Calculated properties

According to PBE, AgSbSeTe (P3m1) (+2% biaxial strain in the (0001) plane, other dimensions held) has a mean NN distance of 2.998 Å, a shortest center-to-vertex distance in the Se coordination polyhedron of 2.980 Å and a maximum first-shell bond length around selenium of 2.988 Å.
At the MACE-MPA-0 (machine-learned potential) level, CaLiNiP2 (I-4m2) shows a min. optical phonon freq. at Γ (imag. as negative) of 128.8 cm-1.